Computed values

(010) Ca6AuMg surface in C2/m, d_slab = 8.7 Å
functional: PBEsol
remark: doubtful: it includes the strain energy of another functional's geometry
E_surf: 0.40 J m⁻²

(10-10) PbSnS2 surface in R-3m, d_slab = 4.8 Å
functional: PBE
E_surf: 0.19 J m⁻²

(100) MgZnO2 surface in Pmn2_1, d_slab = 5.0 Å
functional: PET-OMAD-S (machine-learned potential)
E_surf: 1.28 J m⁻²

TaWS4 in P-6m2, v_S^{0} (next to 3 Ta), 24-atom supercell, referenced to the pure elements
functional: r²SCAN
remark: doubtful: it includes the strain energy of another functional's geometry
energy of formation: 2.70 eV